Computed values

With r2SCAN+rVV10, we obtain for RbTlSe2 (space group I4/mcm) a mass density of 6.10 g/cc, an E_compound − E_competing phases of -49 meV per atom and an atomization energy per atom of 2.96 eV/atom.
Calculations on Pd5CdAs (space group P4/mmm) with DFT-r2SCAN yield a net spin moment of 0.0 μ_B/atom.